Task: estimate the DFT-r2SCAN result for an O vacancy with added S near the interface of amorphous SiO2 on amorphous InGaZnO4 (1.6 Å into the amorphous SiO2 from interface 1) (remark: one site in one model; not checked against measurements).
Answer: energy gain on capture of a free S atom (positive if bound) without change of the charge state 0 5.26 eV, dissociation energy for release of a free S atom, E<sub>F</sub> = E<sub>VBM</sub> of a-InGaZnO<sub>4</sub> 0.83 eV, energy released on binding a free S atom, with the Fermi level at mid-gap of amorphous InGaZnO<sub>4</sub> 2.34 eV and E<sub>bind</sub> of S (isolated-atom reference, positive = stable against loss of the atom), E<sub>F</sub> at the amorphous InGaZnO<sub>4</sub> CBM 3.85 eV